First-principles data

## hexagonal KIBr<sub>2</sub> (P6<sub>3</sub>/mmc)
DFT (PBEsol) results
directionally averaged hole effective mass (harmonic mean): 1.889 m0
single-crystal elastic constant C11: 9.08 GPa
single-crystal elastic constant C12: 5.74 GPa
single-crystal elastic constant C13: 8.48 GPa
single-crystal elastic constant C33: 20.77 GPa

## SrAuAg (P-1)
HISS results
average DOS within approximately ±0.4 eV of the Fermi level: 0.306 states/eV per atom

## NiCuSn4 (P4/mmm)
r2SCAN meta-GGA results
lowest ω<sub>opt</sub>(Γ) (< 0 if imaginary): 64.27 cm-1

## hexagonal Ti6AuTe2 (P-62m)
HSE06 hybrid DFT results
cell volume per atom: 18.1 Å³ per atom

## orthorhombic Cs<sub>2</sub>MgI<sub>3</sub>Br (Immm)
r2SCAN meta-GGA results
E<sub>f</sub>: -1.78 eV atom⁻¹

## orthorhombic RhCuAl<sub>2</sub> (Pmmm), with the lattice vectors of AgCuAl<sub>2</sub>
DFT-LDA results
average DOS within approximately ±0.2 eV of the Fermi level: 0.337 states/eV per atom
average v<sub>F</sub>: 7.707 10⁵ m/s

## tetragonal Sr<sub>2</sub>SSe (P4/mmm), (110)-plane biaxial strain: -1.5%
HSE06+BSE results
BSE refractive index at 589 nm: 2.466

## Au2HgSiS3Te (Cm)
MACE-MPA-0 (machine-learned potential) results
remark: without LO-TO splitting
highest-frequency Γ mode without LO–TO splitting: 448 cm-1